DFT results

With r2SCAN, we obtain for the (11-20) facet of Hf3VAl2C2 [#156] (7.9 Å thick film) (remark: doubtful) a surface energy γ of 2.3 J m⁻².

With r2SCAN, we obtain for the (010) facet of BaIrP [#64] (7.7 Å thick film) a surface energy γ of 1.3 J m⁻².

With LDA, we obtain for the (001) facet of CoPTe [#198] (8.6 Å thick film) (remark: doubtful: it includes the strain energy of another functional's geometry) a surface energy γ of 1.1 J m⁻².

With vdW-DF-cx, we obtain for the (100) surface of Ti2Ru [I4/mmm] (4.6 Å film) (remark: doubtful: it includes the strain energy of another functional's geometry) a surface energy γ of 3.1 J m⁻².

With LDA, we obtain for the (10-11) surface of Ir2Pd3 [R-3m] (9.4 Å film) (remark: doubtful: it includes the strain energy of another functional's geometry) a surface energy γ of 2.8 J m⁻².

Calculations on the (100) facet of Sc2Cu2In [#127] (3.6 Å thick film) with PBEsol yield a surface energy γ of 1.6 J m⁻².

With LDA, we obtain for the (001) facet of Ni3Si4 [#12] (9.0 Å thick film) (remark: doubtful: it includes the strain energy of another functional's geometry) a surface energy γ of 1.8 J m⁻².

With optPBE-vdW, we obtain for the (101) surface of NbSn2 [I4/mcm] (8.6 Å film) (remark: doubtful: it includes the strain energy of another functional's geometry) a surface energy γ of 1.0 J m⁻².